{"compound": "Ni4PtIn", "space_group": "F-43m", "method": "DFT-r2SCAN", "DOS at the Fermi level (SOC included) [per eV per atom]": 0.79}
{"compound": "MgAu4Zn2Sn", "space_group": "R-3m", "method": "DFT-r2SCAN", "DOS at the Fermi level (SOC included) [per eV per atom]": 0.31}
{"compound": "BaSn2Sb2", "space_group": "I4/mmm, no. 139", "method": "r2SCAN+rVV10", "DOS at the Fermi level (SOC included) [per eV per atom]": 0.49}
{"compound": "Sc2RuPt", "space_group": "P4/mmm", "method": "DFT-r2SCAN", "DOS at the Fermi level (SOC included) [per eV per atom]": 0.25, "cohesive energy including spin-orbit coupling [eV atom⁻¹]": 5.84}